MACE-MPA-0 (machine-learned potential) predicts that Rh2PtNiAl4 (R-3m) (remark: without LO-TO splitting) has a highest-frequency Γ mode without LO–TO splitting of 313 1/cm.
MACE-MPA-0 (machine-learned potential) gives Ga3InP3Sb (Pm) (shear strain of +2.25% between the [010] and [100] directions) (remark: without LO-TO splitting) a highest-frequency Γ mode without LO–TO splitting of 327 1/cm.
r²SCAN+D3(BJ) gives Pt2TaSSe5 (P3m1) (remark: without LO-TO splitting) a highest-frequency Γ mode without LO–TO splitting of 327 1/cm.
GGA-PBEsol predicts that GaMgAsO (Pca2_1) (remark: without LO-TO splitting) has a highest-frequency Γ mode without LO–TO splitting of 444 1/cm.
HSE06 predicts that PoO2 (polonium dioxide) (Fm-3m) ((001)-plane biaxial strain: +2%) (remark: without LO-TO splitting) has a highest-frequency Γ mode without LO–TO splitting of 482 1/cm.
GGA-PBEsol gives AlFe3V2 (P4/mmm) (remark: without LO-TO splitting) a highest-frequency Γ mode without LO–TO splitting of 389 1/cm.
GGA-PBEsol predicts that Pb2STe (R-3m) (remark: without LO-TO splitting) has a highest-frequency Γ mode without LO–TO splitting of 166 1/cm.
SevenNet-0 (machine-learned potential) predicts that Sn3Ge4C (P3m1) (at 3 GPa) (remark: doubtful: it relaxed to a cell whose proportions differ from the given one's by over 8%; without LO-TO splitting) has a highest-frequency Γ mode without LO–TO splitting of 517 1/cm.
r²SCAN+D3(BJ) gives LaFClI (R3m) ((0001)-plane biaxial strain: -1.5%) (remark: without LO-TO splitting) a highest-frequency Γ mode without LO–TO splitting of 331 1/cm.
rVV10 gives PbSn2GeSe8 (P2/m) (shear strain of +4.5% between the [100] and [010] directions) (remark: without LO-TO splitting) a highest-frequency Γ mode without LO–TO splitting of 182 1/cm.
rVV10 gives GaScTe3 (Cmc2_1) (remark: without LO-TO splitting) a highest-frequency Γ mode without LO–TO splitting of 230 1/cm.
LDA gives ScSBr (C2/m) (remark: without LO-TO splitting) a highest-frequency Γ mode without LO–TO splitting of 353 1/cm.